DFT results

| crystal | symmetry | functional | remark | E_f [eV atom⁻¹] |
|---|---|---|---|---|
| LuScRh2Te2 | P-4m2 | PET-OMat-S (machine-learned potential) | - | -1.05 |
| PdSiS4 | No. 10 | HSE06+D3(BJ) | doubtful: it includes the strain energy of another functional's geometry | -0.57 |
| FeGe2C6P6 | P-31m | rVV10 | - | 0.98 |
| PtZrVTe6 | No. 8 | rVV10 | - | -0.42 |
| NiRhAl4 | No. 65 | PET-OMat-S (machine-learned potential) | - | -0.59 |
| Ag3Ga2 | No. 12 | DFT (PBEsol) | - | 0.07 |
| W4Te3Se5 | No. 8 | rev-vdW-DF2 | - | -0.35 |
| RbTaI6 | No. 166 | PET-MAD-S 1.6 (machine-learned potential) | doubtful: it relaxed to a cell whose proportions differ from the given one's by over 8% | -0.99 |
| Mn2FeNi9 | No. 164 | rVV10 | doubtful: it includes the strain energy of another functional's geometry | -0.09 |
| Cr2Nb2C3 | No. 12 | RPA@r2SCAN | - | -0.43 |
| Sc4AsS4 | No. 12 | HSE06 hybrid DFT | - | -2.05 |
| SnSi4C | No. 156 | rev-vdW-DF2 | - | 0.28 |
| NbPt2SSe5 | P3m1 | PET-OMat-S (machine-learned potential) | doubtful: it includes the strain energy of another functional's geometry | -0.50 |
| C20H10F8O4 | No. 2 | r2SCAN+D3(BJ) | doubtful: it includes the strain energy of another functional's geometry | -0.57 |
| ZrNb2MoC4 | No. 166 | DFT (PBEsol) | - | -0.54 |
| Ag4NpO5 | No. 87 | DFT (PBEsol) | - | -1.06 |
| Fe2Pd3Pt3 | No. 69 | HSE06 hybrid DFT | - | -0.39 |
| SnMgS2 | No. 122 | DFT (PBEsol) | - | -0.73 |
| Mg3Y3RhAgAu | No. 174 | HSE06 hybrid DFT | doubtful: it includes the strain energy of another functional's geometry | -0.61 |
| PdNi6Au3Sn2 | No. 164 | SevenNet-0 (machine-learned potential) | - | -0.08 |
| Rb2SiH6 | Fm-3m | HSE06 hybrid DFT | - | -0.20 |
| CoPtFe5 | No. 160 | MACE-MPA-0 (machine-learned potential) | - | 0.07 |
| TaW6Al | No. 123 | MACE-MPA-0 (machine-learned potential) | - | 0.03 |
| Co2AlGa2 | No. 164 | DFT (PBEsol) | - | -0.35 |